Crystal  Symmetry  Case  Method  Remark  Result
Mn5Co4Pt  P4/mmm  -  PBE  -  electronic DOS in a window of about ±0.2 eV centered on the Fermi energy 0.748 states/eV per atom; spin polarisation in the vicinity of the Fermi level 73.46 %; largest atomic spin magnetic moment 3.210 μ_B
Ni3Sn4  C2/m  -  PBEsol  -  electronic DOS in a window of about ±0.2 eV centered on the Fermi energy 0.407 states/eV per atom
Ni3Ag2CuSn2  Pm  -  r2SCAN  -  electronic DOS in a window of about ±0.2 eV centered on the Fermi energy 0.466 states/eV per atom
TiTaO4  P-4m2  under an applied pressure of 4.5 GPa  TPSS  -  electronic DOS in a window of about ±0.2 eV centered on the Fermi energy 0.613 states/eV per atom; spin polarisation in the vicinity of the Fermi level 78.23 %; largest atomic spin magnetic moment 0.705 μ_B
ordered Ni3Ge0.5Si0.5  P4/mmm  -3.6% (001) biaxial strain  PBE  doubtful  electronic DOS in a window of about ±0.2 eV centered on the Fermi energy 0.405 states/eV per atom
LaTiO2Se  P4/mmm  -  WC  -  electronic DOS in a window of about ±0.2 eV centered on the Fermi energy 0.393 states/eV per atom
Ni6InAs  P4/mmm  (100)-plane biaxial strain: +2.4%, cell clamped out of plane  WC  doubtful  electronic DOS in a window of about ±0.2 eV centered on the Fermi energy 0.628 states/eV per atom
MoNb2N3  P-3m1  -  PBE  -  electronic DOS in a window of about ±0.2 eV centered on the Fermi energy 0.546 states/eV per atom
TaWS4  P-6m2  -  PBE  -  electronic DOS in a window of about ±0.2 eV centered on the Fermi energy 0.403 states/eV per atom
YNbSe2Te2  P-6m2  -  rev-vdW-DF2  -  electronic DOS in a window of about ±0.2 eV centered on the Fermi energy 0.992 states/eV per atom
TaPtSi2  Pmn21  -  WC  -  electronic DOS in a window of about ±0.2 eV centered on the Fermi energy 0.640 states/eV per atom
Re2HgGa  P4/mmm  -  LAK  -  electronic DOS in a window of about ±0.2 eV centered on the Fermi energy 0.898 states/eV per atom; mean magnitude of the group velocity on the Fermi surface 4.782 10⁵ m/s
SiSn  Pm-3m  -  LDA  doubtful  electronic DOS in a window of about ±0.2 eV centered on the Fermi energy 0.527 states/eV per atom
TiWRu2  P4/mmm  -3% (001) biaxial strain  PBEsol  -  electronic DOS in a window of about ±0.2 eV centered on the Fermi energy 0.682 states/eV per atom; mean magnitude of the group velocity on the Fermi surface 5.007 10⁵ m/s
NbSe2  -  sheet  WC  -  electronic DOS in a window of about ±0.2 eV centered on the Fermi energy 0.699 states/eV per atom
Cu2AuSn  Fm-3m  -  PBEsol  -  electronic DOS in a window of about ±0.2 eV centered on the Fermi energy 0.278 states/eV per atom; mean magnitude of the group velocity on the Fermi surface 10.47 10⁵ m/s